Calculated properties

r²SCAN+U+rVV10 run on TiGeO3 (R-3) finished: E_exf (no vdW term) = 2.9 meV/Å²
r²SCAN+D4 run on 1T-zirconium(IV) telluride finished: E_exf (no vdW term) = 6 meV/Å²